DD-PBE0 on HSE06 geometries predicts that the H-C pair (H_i–C_i) in 4H-SiC (4H polytype, charge 0, spin 1/2, about Cs symmetry, nucleus: C with 1 C at 1.40 Å and 2 Si at 1.77 to 1.78 Å, part of the defect and with the most spin) has a carbon-13 contact hyperfine coupling of 39.4 MHz, a dipolar ¹³C hyperfine coupling constant T (A∥ = a_iso + 2T) of 53.8 MHz and a N↑ − N↓ in the atom's Voronoi cell of 0.570 electrons.